Computed values

[1$\bar{1}$00] symmetric tilt grain boundary with boundary plane (33$\bar{6}$2) in hcp Ru
functional: r2SCAN meta-GGA
remark: this method missed its lab check
interfacial energy of the grain boundary: 1.936 J/m2
interfacial excess volume per unit area: 0.29 Å

aqueous conversion of [Ti(C2H5O2)(OH)3] (distorted trigonal bipyramidal, singlet, ligand bound by 1 alcohol O and 1 alcohol OH, protonated at coordinated alcohol O) to [Ti(C2H5O2)(OH)3(H2O)2] (octahedral, singlet, ligand bound by 1 alcohol O, protonated at alcohol O), balanced by liquid water; ligand, in any protonation state: ethylene glycol
functional: r2SCAN-D4/SMD//B3LYP-D4 with no outer waters
remark: not checked against measurements
standard Gibbs energy difference (products − reactants) at 25 °C: 23.3 kJ mol⁻¹

p(2×2)-O/Ir(111) (0.25 ML, fcc hollow), C atom (bonded to O and Co, and to Ir of the surface) of intact adsorbed CoCp(CO)2, adsorption density 0.98 nm⁻²
functional: r2SCAN+rVV10
remark: partly dissociated, with a bond stretched by over 18%; at best metastable, as a reacted form is lower; a bond of the surface opens
C–O bond length: 1.17 Å
C–Co bond length: 1.98 Å
bond length between adsorbate C and surface Ir: 1.94 Å
height along the surface normal, measured from the adsorbate-free slab's topmost heavy atom: 0.9 Å

clean Si(100)-p(2×2) surface with asymmetric dimers, surface Si atom (bonded to 3 Si, and to N of the adsorbate; 0.3 Å below the adsorbate-free surface's top heavy atom) beside intact adsorbed SiH3(NMe2), adsorption density 0.85 nm⁻²
functional: HSE06 ΔSCF on r2SCAN+rVV10 geometries
remark: its lab check passed, but had no case like this; at best metastable, as a reacted form is lower
Si 2p3/2 BE (vs. E$_{vac}$ of the adsorbate-free surface, one-point calibration to experiment): 105.04 eV
Si 2p3/2 binding energy shift relative to the substrate peak: 0.74 eV

HCN surface species on a Mo$_{3}$Si(110) slab with silicon termination
functional: rev-vdW-DF2
remark: this method missed its lab check on binding energies
harmonic Gibbs free energy of adsorption at 10 Pa and 200 °C: -0.26 eV
harmonic Gibbs free energy of adsorption at 10 Pa and 300 °C: 0.00 eV
harmonic Gibbs free energy of adsorption at 10 Pa and 400 °C: 0.27 eV

Ga$_{2}$O$_{3}$ (amorphous), O atom (of a hydroxyl; neighbours Ga at 1.89 Å (which has 5 O), Ga at 1.96 Å (5 O); H at 0.980 Å; 0.98 Å from the defect) at interstitial H (charge -1; as a hydroxyl; nearest metals Ga at 2.4 Å, Ga at 2.4 Å, Ga at 2.5 Å, Ga at 2.8 Å and Ga at 3.2 Å)
functional: LAK on r2SCAN geometries
remark: such values missed their lab check; a learned potential made the glass; metals trap two of the electrons, and in HSE06 such forms are almost never as stable as charge +1; includes a lasting rearrangement of the glass
¹⁷O quadrupolar coupling constant C_Q: 6.72 MHz
quadrupolar asymmetry parameter η$_{Q}$: 0.61

interstitial H in amorphous In-Zn-O with an In/Zn atomic ratio of 1/2, sample average, E$_{F}$ set to the CBM, μ = ½E(H$_{2}$)
functional: HISS
remark: a learned potential made the glass; the activation energy is too high, to judge by measurements
formation plus migration energy for long-range diffusion, from the lowest-energy site, charge state +1: 0.38 eV

Cl on O's site in amorphous In-Ga oxide (In:Ga = 1:2), at an O site originally bonded to Ga at 1.94 Å, Ga at 1.97 Å, In at 2.19 Å, Fermi level at the conduction band minimum, against ½Cl2 and ½O2
functional: HISS
remark: a learned potential made the glass; not checked against measurements; one site in one model
formation energy in charge state +1: 1.74 eV

HCl adsorbed on bare wurtzite ZnO(10-10), coverage 0.75 per nm², reacted: split into Cl (on Zn) and H (on O), 1 Cl-H bond opened
functional: HSE06-D3//r2SCAN+rVV10
remark: not checked against measurements
energy of reactive adsorption from the gas phase, negative for exothermic adsorption: -2.24 eV

Ti$_{2}$N (P4$_{2}$/mnm, no. 136), migration of the carbon interstitial, at rest C takes a site of N and pushes that atom out, at the highest saddle for diffusion in three dimensions, C next to 3 Ti, host N displaced off the lattice sites
functional: r2SCAN meta-GGA
shortest carbon-titanium distance: 1.91 Å
distance from C to the nearest ideal N lattice site (vacant): 1.29 Å
jump length of C: 2.21 Å

corundum (Al$_{2}$O$_{3}$), vacancy–hydrogen complex (V$_{\mathrm{O}}$–H$_{\mathrm{i}}$), charge +1, atom: O with 4 Al at 1.87 to 1.96 Å, 2.5 Å from the defect
functional: PBEsol ΔSCF on r2SCAN geometries
remark: such values missed their lab check; the H fills the vacancy
ΔE$_{B}$(O 1s) relative to the perfect crystal: 0.57 eV

Zr-N cleavage by aqueous HF$_{2}$⁻ etchant on surface-oxidized Zr nitride (surface cluster model Zr(OH)$_{3}$-NH$_{2}$), with 3 extra explicit water molecules and 1 M etchant, route where the new group first attaches to the metal
functional: B3LYP-D4/C-PCM
remark: this method missed its lab check; the metal has fewer neighbors than in many solids, so may react far more easily than its film; the metal may hold too few waters; ωB97M-V's barriers on metals are below measured ones
Gibbs energy change at 25 °C on going from the structure at the foot of the ωB97M-V barrier to the one at its top: 49.8 kJ mol⁻¹